First-principles data

Task: estimate the r2SCAN with HSE06 band edges result for a silver interstitial in rutile titanium(IV) oxide (remark: a further charge may be stable; a lower state may be missing).
Answer: highest stable charge 3 e and lowest stable charge 0.00 e

Task: estimate the r2SCAN meta-GGA result for a Ga atom (bonded to 5 O; 3.50 Å from the defect) at interstitial H (charge -1; as H on metal; nearest metals Zn at 1.8 Å, In at 1.8 Å, Zn at 3.0 Å, Ga at 3.0 Å and In at 3.0 Å) in amorphous InGaZnO_x (In/Ga/Zn molar ratio 2/1/2) (remark: not checked against measurements; a learned potential made the glass; usually not the lowest form at this charge; includes a lasting rearrangement of the glass; without the cell's charged background, about 0.2 eV higher per unit of positive charge; with the core hole its sign may differ).
Answer: initial-state Ga 1s binding-energy shift (relative to its element's mean in the defect-free film) -0.10 eV and initial-state Ga 1s binding-energy shift (relative to the same atom without the defect) -0.03 eV

Q: What does HSE06 on r2SCAN+rVV10 geometries give for wurtzite GaN with Lu on 16.7% of the cation sites ((0001) film at +2% biaxial strain, one quasi-random Ga40Lu8N48 cell, uniform polarization reversal through the layered hexagonal structure)?
A: The calculated band gap (at the transition state) is 2.62 eV.

Task: estimate the optB88-vdW//rev-vdW-DF2 result for SiBrCl3_ads → SiCl3_ads + Br_ads on silicon-terminated NbSi2(10-12) (remark: the same calculation in rev-vdW-DF2 missed its lab check).
Answer: activation barrier from the adsorbed reactant 0.39 eV and energy of the transition state relative to the gas-phase reactant -0.16 eV

Q: What does LAK on r2SCAN geometries give for an O atom (bonded to 1 In, 1 Ga and 1 Zn; 3.16 Å from the defect) at interstitial H (charge -1; as a hydroxyl; nearest metals Ga at 2.4 Å, In at 2.5 Å, Zn at 2.7 Å, In at 2.9 Å and In at 3.0 Å) in low-density amorphous structure of InGaZnO4 at 4.75 grams per cubic centimetre (remark: such values missed their lab check; a learned potential made the glass; metals trap two of the electrons, and in HSE06 such forms are almost never as stable as charge +1)?
A: The quadrupole coupling C_Q of ¹⁷O is 4.38 MHz.

Task: estimate the PBEsol ΔSCF on r2SCAN+rVV10 geometries result for a surface O atom (bonded to 2 H and Hf; donating 2 H bonds to O; 1.2 Å below the adsorbate-free surface's top heavy atom) beside reacted CF3COOH (split into C2F3O2 (on Hf) and H (on O)) on amorphous HfO2 with 6.7 OH per nm² (coverage 0.84 per nm²) (remark: its lab check passed, but had no case like this; one small patch, and a learned potential made the glass; other products may be lower).
Answer: core-level O 1s binding energy (from the vacuum level of the adsorbate-free surface, calibrated to one measured line) 538.17 eV and core-level O 1s binding-energy shift (relative to the substrate's own line) 3.66 eV

Task: estimate the scalar-relativistic r2SCAN result for the isolated neutral Ni–Tc diatomic system (lowest electronic state found, relative to the separate atoms) (remark: not checked against measurements).
Answer: interaction energy (0.3 Å apart) 7744.4 eV, interaction energy (0.35 Å apart) 5199.1 eV, interaction energy (0.4 Å apart) 3607.7 eV, interaction energy (0.45 Å apart) 2569.2 eV, interaction energy (0.5 Å apart) 1883.1 eV and interaction energy (0.6 Å apart) 1016.2 eV

Task: estimate the DFT (PBEsol) result for Mg at the Σ11 (113)[1-10] symmetric tilt grain boundary in fcc Ir (one solute atom per 0.86 nm²) (remark: only its sign in r2SCAN was checked against measurements).
Answer: Rice-Wang change in the work of separation per solute atom (negative if embrittling) (solute at its most stable site on either fracture surface) -1.35 eV